{"formula": "orthorhombic Al4NiSr", "sg": "Pmma, #51", "xc": "r2SCAN", "imaginary part of the dielectric constant due to interband transitions at 0.5 eV": 20, "imaginary part of the dielectric constant due to interband transitions at 0.75 eV": 21, "imaginary part of the dielectric constant due to interband transitions at 1 eV": 27, "imaginary part of the dielectric constant due to interband transitions at 1.25 eV": 35, "imaginary part of the dielectric constant due to interband transitions at 1.5 eV": 35, "imaginary part of the dielectric constant due to interband transitions at 2 eV": 28}